glassy InGaZnO$_{4}$, O vacancy holding one H (charge 0; as H on metal; the missing O was bonded to 2 In, 1 Ga and 1 Zn; nearest metals In at 1.9 Å, In at 2.1 Å, Zn at 2.2 Å, Ga at 3.3 Å and Ga at 3.4 Å) by HSE06 (remark: not checked against measurements; a learned potential made the glass; it may ionize in a larger cell) -> energy relative to the mean of the two neighbouring charge states (positive if this form is never stable) 0.79 eV